DFT results

At the r2SCAN level, MnNiS2O8 (P-3m1) (remark: doubtful) shows a hole mass (harmonic mean over directions) of 3.346 m_e. According to r²SCAN0, In3Ga3PAs5 (R3) (-1% uniaxial strain along [0001]) has a computed smallest direct gap of 1.452 eV. According to PBEsol, ZnInPO (Pmc21) has a volume of 18 Å³/atom. According to optB88-vdW, cubic PdSi (Pm-3m, #221) has a computed band gap of 0.0 eV. In the lab, PdSi (B31, Pnma) shows a band gap of 0 eV (a metal, no gap). According to HISS, tetragonal Al3Fe4Mn (P4/mmm, #123) (-2% uniaxial deformation along [001]) (remark: doubtful: it relaxed to a cell whose proportions differ from the given one's by over 8%) has a net moment of 1.9 μB/atom. According to vdW-DF2, La3CuO6 (P2/m) (remark: doubtful) has a mean electron mass of 2.69 m_e. According to HSEsol, 1T-VSe2 (P-3m1) (at 1.5 GPa) has a net moment of 0.4 μB/atom. According to PET-MAD-S 1.6+D3(BJ) (machine-learned potential), cubic BiLiRb2F6 (Fm-3m, #225) has a volume of 16 Å³/atom. At the WC level, orthorhombic Mo4CrNb (Cmmm, #65) shows a density of states within about 0.2 eV of the Fermi level of 0.585 states/eV per atom. At the mBJ level, beta-MoSi2 (P6222) (+3% uniaxial strain along [0001]) shows a computed band gap of 0.2 eV. According to SCAN+rVV10, Ti2NbCu6 (P6/mmm) has a volume of 13 Å³/atom. At the PBEsol+D3 level, cubic Ca3PbO4 (Pm-3m, #221) shows a lowest optical phonon at the zone centre (negative if imaginary) of 98.77 cm⁻¹.